formula	case	functional	remark	shortest bond length Cl-Ru (to the surface) [Å]	longest bond length Cl-Ru (to the surface) [Å]	height above the adsorbate-free surface's top heavy atom [Å]
bare Ru(0001)	Cl atom (bonded to 3 Ru of the surface) of reacted SiCl2 (split into ClSi (on Ru) and Cl (on Ru)), coverage 0.99 per nm²	r2SCAN+rVV10	other products may be lower	2.45	2.50	1.9